Formula & Space group & Theory & Heat of formation [eV per atom] \\
\hline
Tl$_{2}$MgMnF$_{6}$ & #225 & r²SCAN+U & -2.83 \\